Computed values

| compound | system | functional | remark | W 4f7/2 BE (vs. EF, one-point calibration to experiment) [eV] | W 4f7/2 binding energy shift relative to the substrate peak [eV] |
|---|---|---|---|---|---|
| bare W(110) | surface W atom (bonded to 10 W, and to I of the adsorbate; level with the adsorbate-free surface's top heavy atom; one of 4 alike) beside reacted SiH2I2 (split into SiH2 (on W) and 2 × I (on W)), coverage 0.88 per nm² | RPBE ΔSCF on r²SCAN+rVV10 geometries | its lab check passed, but had no case like this; other products may be lower | 31.19 | -0.20 |